Calculated properties

SrZn4Al [Cmmm, no. 65]
functional: DFT (PBEsol)
volume: 18 Å³ per atom

LiAg(CO3)2 [P-1]
functional: hybrid DFT (HSE06)
calculated least direct gap: 1.73 eV

RuSbAs [Pmn21]
functional: hybrid DFT (HSE06)
calculated least direct gap: 1.18 eV

Sr2ZrGeO6 [I4/m, no. 87]
functional: DFT (r2SCAN)
energy of formation: -3.1 eV per atom

SrZnNBr [Cmcm], temperature: 300
functional: Boltzmann equation in r2SCAN
mean lattice thermal conductivity at 300 K by the Boltzmann equation in r2SCAN: 6.16 W/(m K)

SrSb2 [Fd-3m]
functional: DFT (PBEsol)
volume: 31 Å³ per atom

WOBr3 [Immm, no. 71]
functional: PBEsol, of the electrons alone, at long wavelengths
refractive index: 2.567
birefringence: 0.841

Tc4O11F6 [P-1, no. 2]
functional: r2SCAN+rVV10 with independent particles and HSE06's gap, at 589 nm
birefringence at 589 nm, if that lies below the direct gap: 0.433
refractive index at 589 nm, if that lies below the direct gap: 2.41

Na5As2H [I4_1md, no. 109]
functional: hybrid DFT (HSE06)
calculated band gap: 1.1 eV

Co2TiSi [Fm-3m], no spin
functional: DFT (r2SCAN)
volume: 11 Å³ per atom

Rb2Al2As2O7 [P-3m1, no. 164]
functional: the Bethe-Salpeter equation (on r2SCAN's bands, from G0W0's gap)
calculated photon energy of the first bright exciton (counted from G0W0's gap): 5.83 eV

Ni11P4 [P1, no. 1]
functional: DFT (r2SCAN)
volume: 11 Å³ per atom